Computed values

DFT-r2SCAN predicts that a neutral Al vacancy (next to 4 P) in Al3P2As (space group P3m1) (24-atom cell, from the pure elements) has an energy of formation of 5.2 eV.
DFT-PBEsol predicts that a neutral Al vacancy in InAlAsSb (space group R3m) (28-atom cell, from the pure elements) has an energy of formation of 1.0 eV.
DFT-PBEsol predicts that a neutral Pt interstitial in PtNi3Si4 (space group Pmc21) (32-atom cell, from the pure elements) (remark: doubtful: it includes the strain energy of another functional's geometry) has an energy of formation of -0.1 eV.
DFT-PBEsol predicts that a neutral Mo-on-As antisite in MoGaAs (space group Fmm2) (under +0.8% of biaxial strain in the (110) plane, 27-atom cell, from the pure elements) has an energy of formation of 2.5 eV.
DFT-PBEsol gives the Ru_Se^{0} defect in orthorhombic RuSeTe (space group Pmn21) (relative to the pure elements, supercell of 24 atoms) (remark: doubtful: it includes the strain energy of another functional's geometry) an energy of formation of 3.5 eV.
DFT-PBE predicts that the V_O^{0} defect (next to 2 Sc and 1 Zr) in monoclinic ordered Sc2Hf0.5Zr0.5O5 (space group Pm) (relative to the pure elements, supercell of 32 atoms) (remark: doubtful: it includes the strain energy of another functional's geometry) has an energy of formation of 6.6 eV.
WC gives the As_Se^{0} defect (site 3 of 3) in rhombohedral Ni4As3Se5 (space group R3) (relative to the pure elements, supercell of 24 atoms) (remark: doubtful: it includes the strain energy of another functional's geometry) an energy of formation of -0.2 eV.
DFT (LDA) predicts that the V_Ti^{0} defect (site 1 of 4) in monoclinic ordered Hf0.375Zr0.125Ti0.5Si (space group Pm) (relative to the pure elements, supercell of 32 atoms) (remark: doubtful: it includes the strain energy of another functional's geometry) has an energy of formation of 3.6 eV.
SCAN predicts that a neutral O vacancy (next to 1 Al and 2 Ga) in InGa2AlO6 (space group Cm) (30-atom cell, from the pure elements) (remark: doubtful: it includes the strain energy of another functional's geometry) has an energy of formation of 5.7 eV.
SevenNet-0 (machine-learned potential) gives the V_O^{0} defect (site 3 of 9) in trigonal LaYO3 (lanthanum yttrium oxide) (space group P3m1) (relative to the pure elements, supercell of 45 atoms) an energy of formation of 5.2 eV.
PET-MAD-S 1.6 (machine-learned potential) predicts that a neutral N vacancy in MoN (space group P63/mmc) (32-atom cell, Mo-rich) has an energy of formation of 0.4 eV.
PET-OMat-S (machine-learned potential) gives a neutral Ge vacancy in WGe2 (space group I4/mmm) (27-atom cell, W-rich) an energy of formation of 1.5 eV.